First-principles data

Task: estimate the r2SCAN result for Ni₂Ge [P6₃/mmc, No. 194] (pressurized to 5 GPa).
Answer: change in volume -2.381 %

Q: What does r2SCAN give for Cd₅ZnO₆ [P3̄m1, No. 164] (pressurized to 10 GPa)?
A: The change in volume is -5.505 %.

Q: What does r2SCAN give for La₂ScAlO₆ [P4/mmm, No. 123] (pressurized to 8 GPa)?
A: The change in volume is -3.847 %.

Task: estimate the PBE result for Ga₂PN [P4̄m2, No. 115] (pressurized to 4 GPa).
Answer: change in volume -3.427 %

Q: What does r2SCAN give for Ti2Mo2CN [I-4m2] (at 12 GPa)?
A: The change in volume is -5.883 %.

Task: estimate the PBE result for Sr₂BiTaO₆ [P4/mmm, No. 123] (pressurized to 3 GPa).
Answer: change in volume -2.495 %

Q: What does PBE+D3(BJ) give for HfTi4Se10 [P-3m1] (at 1.5 GPa)?
A: The change in volume is -3.200 %.

Task: estimate the PBE result for RhNiAl₂ [P4/mmm, No. 123] (pressurized to 3 GPa).
Answer: change in volume -1.635 %

Task: estimate the PBEsol result for Sb2S2Te [I4/mmm] (at 8 GPa).
Answer: change in volume -9.971 %

Q: What does PBEsol give for paraelectric LiNbO₃ [R3̄c, No. 167] (pressurized to 3 GPa)?
A: The change in volume is -1.869 %.

Task: estimate the PBE result for FeNi₃Si₂ [P3̄m1, No. 164] (pressurized to 12 GPa).
Answer: change in volume -5.222 %

Q: What does PBEsol give for 2H-CuAlO₂ (pressurized to 4 GPa)?
A: The change in volume is -2.184 %.

Q: What does r2SCAN give for HfMoN₂ [P6̄m2, No. 187] (pressurized to 15 GPa)?
A: The change in volume is -4.339 %.

Q: What does r2SCAN give for LaLuAl₂O₆ [P3̄m1, No. 164] (pressurized to 12 GPa)?
A: The change in volume is -5.921 %.

Q: What does r2SCAN give for Ba₂PbSn₃O₉ [P4/mmm, No. 123] (pressurized to 10 GPa)?
A: The change in volume is -5.253 %.

Task: estimate the rev-vdW-DF2 result for SnReSe4 [P-3m1] (at 0.5 GPa).
Answer: change in volume -1.314 %

Task: estimate the rev-vdW-DF2 result for Cu2PbSnS5 [P3m1] (at 2 GPa).
Answer: change in volume -3.530 %

Q: What does PBEsol give for Ba₂TiZrO₆ [P4/mmm, No. 123] (pressurized to 3 GPa)?
A: The change in volume is -1.693 %.

Task: estimate the r2SCAN result for C36 NbCo2 [P63/mmc] (at 5 GPa).
Answer: change in volume -1.863 %

Q: What does PBEsol give for MnCoNi6 [R-3m] (at 16 GPa)?
A: The change in volume is -6.510 %.

Q: What does r²SCAN+rVV10 give for GaAl₂B₃N₆ [P3m1, No. 156] (pressurized to 4 GPa)?
A: The change in volume is -2.247 %.

Q: What does PBEsol give for Pb2GaTaN4 [P4mm] (at 6 GPa)?
A: The change in volume is -4.119 %.

Q: What does PBE give for PtCo₂Al₆ [P4/mmm, No. 123] (pressurized to 8 GPa)?
A: The change in volume is -5.618 %.

Q: What does PBE give for CoRuSi2 [P4mm] (at 9 GPa)?
A: The change in volume is -4.021 %.

Task: estimate the PBE result for Sr₃HfTi₂O₉ [P4/mmm, No. 123] (pressurized to 4 GPa).
Answer: change in volume -2.293 %

Q: What does PBE give for MnSe [R-3m] (at 2 GPa)?
A: The change in volume is -2.782 %.

Q: What does rev-vdW-DF2 give for Sn₄Si₄C₅Ge₃ [P3m1, No. 156] (pressurized to 3 GPa)?
A: The change in volume is -3.414 %.

Q: What does rev-vdW-DF2 give for ScGe2InTe5 [P3m1] (at 1 GPa)?
A: The change in volume is -2.710 %.

Task: estimate the PBEsol result for Ag₂Li₃F₅ [I4/mmm, No. 139] (pressurized to 4.5 GPa).
Answer: change in volume -5.364 %

Q: What does PBEsol give for Nb5C2N3 [R-3m] (at 8 GPa)?
A: The change in volume is -2.350 %.

Task: estimate the LDA result for PbSi₇C₈ [P3m1, No. 156] (pressurized to 12 GPa).
Answer: change in volume -5.129 %

Q: What does PBE give for TiTaNb₅N₇ [I4mm, No. 107] (pressurized to 8 GPa)?
A: The change in volume is -2.476 %.